Al₃P₂As (space group Cm) was studied in PBEsol+D3(BJ), where its directionally averaged hole effective mass (harmonic mean) equals 0.369 m_e.